Calculated properties

PET-OMat-S (machine-learned potential) gives InAlPSb in R3m a formation energy per atom of -0.17 eV per atom.
HSE06 gives Y3AuAl3Ge2 in P-62m a formation energy per atom of -0.81 eV per atom.
PET-MAD-S 1.6 (machine-learned potential) gives Zr2AgAl in I4/mmm a formation energy per atom of -0.28 eV per atom.
LDA gives fluorite-type strontium chloride in Fm-3m (remark: doubtful: it includes the strain energy of another functional's geometry) a formation energy per atom of -2.74 eV per atom. In experiments on it, the formation enthalpy is -828.9 kJ/mol (cubic, 298 K).
PBEsol predicts that TaSi in I41/amd has a formation energy per atom of -0.25 eV per atom.
mBEEF predicts that Ga2Al2P3Bi in P3m1 (remark: doubtful: it includes the strain energy of another functional's geometry) has a formation energy per atom of -0.38 eV per atom.
PBEsol gives Ag2In2SeSTe2 in P1 a formation energy per atom of -0.30 eV per atom.
r²SCAN predicts that Al3B2P5 in R3m has a formation energy per atom of -0.35 eV per atom.
LDA gives Ba4SrTe5 in R-3m (remark: doubtful: it includes the strain energy of another functional's geometry) a formation energy per atom of -1.85 eV per atom.
PET-OMAD-S (machine-learned potential) gives Ti4CuInC2 in P-6m2 a formation energy per atom of -0.62 eV per atom.
vdW-DF-C09 gives RbLiCdF6 in P312 a formation energy per atom of -2.09 eV per atom.
MACE-MPA-0 (machine-learned potential) gives Mg2PtGaO6 in R3 a formation energy per atom of -1.81 eV per atom.
BEEF-vdW predicts that HgSnBi2 in I-42d (remark: doubtful: it includes the strain energy of another functional's geometry) has a formation energy per atom of 0.19 eV per atom.
optB88-vdW predicts that VPt2Ni2 in C2/m has a formation energy per atom of -0.33 eV per atom.
r2SCAN+rVV10 predicts that Y2Mn2IrRuGe4 in C222 (remark: doubtful: it includes the strain energy of another functional's geometry) has a formation energy per atom of -0.74 eV per atom.
PBEsol gives Sn3Sb2Se6 in P-31m a formation energy per atom of -0.30 eV per atom.